Calculated properties

gaseous InClBr2, name: dibromochloroindium
functional: binary-encounter-Bethe (BEB) theory on G0W0 levels//ωB97X-D3(BJ)
remark: not checked against measurements
total electron ionization cross section at 12 eV: 0.395 Å²
total electron ionization cross section at 15 eV: 2.91 Å²
total electron ionization cross section at 20 eV: 6.81 Å²
total electron ionization cross section at 30 eV: 11.4 Å²
total electron ionization cross section at 50 eV: 14.9 Å²
total electron ionization cross section at 70 eV: 15.3 Å²

hydroxylated wurtzite ZnO(0001) surface with 5.6 OH per nm² in bridge sites, C atom (bonded to H and 2 C) of intact adsorbed hexafluoroacetylacetone (enol), adsorption density 0.92 nm⁻²
functional: r2SCAN ΔSCF on r2SCAN+rVV10 geometries
remark: its lab check passed, but had no case like this; the slab has an unscreened polarization field; the slab's own field lowers the top's lines by roughly 0.2 eV against the substrate's; a bond of the surface opens
C 1s core ionization energy (relative to the vacuum level of the surface with no adsorbate, calibrated using one experimental peak): 287.36 eV

Cd-doped Si₃Ge (P-4m2, 6.25% of Ge sites substituted, 7.5×10²⁰ cm⁻³), ordered alloy phase, periodic dopants in the neutral charge state, undoped r2SCAN lattice vectors, spin-orbit effects omitted
functional: HSE06 on r2SCAN geometries
remark: not checked against measurements; its carriers are neither clearly free nor bound
EC at 0.33 of ΓZ minus E_CBM (undoped host): 0.179 eV
variation with doping of Ec − E_CBM for the valley at 0.33 of the way from Γ to Z: -0.022 eV

wurtzite AlN, Ta(Al) center, charge +1, spin 1/2, about Cs symmetry, nucleus: N with 3 Al at 1.89 to 1.90 Å and 1 Ta at 2.03 Å, 2.03 Å from the atom with the most spin
functional: HSE06
isotropic part of the nitrogen-14 hyperfine tensor: -1.43 MHz
axial part b of the ¹⁴N hyperfine interaction (A∥ = a_iso + 2b): 2.74 MHz
e²Qq/h (¹⁴N): 0.55 MHz
quadrupolar asymmetry parameter ηQ: 0.54
Voronoi spin population of the atom: 0.062 electrons
integrated p spin density inside the atomic PAW sphere: 0.016 electrons